compound & symmetry & theory & result \\
\hline
CdSbInS4 & I-4, No. 82 & PBEsol & density 4.311 g/cm3; mean NN distance 2.511 Å; cell length a 5.624 Å; c 11.62 Å; mean bond length between the In site and its 4 nearest neighbours 2.476 Å \\
CuCoNi2 & F-43m & PBE & density 8.878 g/cm3; mean NN distance 2.442 Å; cell length a 5.641 Å; mean bond length between the Cu site and its 8 nearest neighbours 2.442 Å \\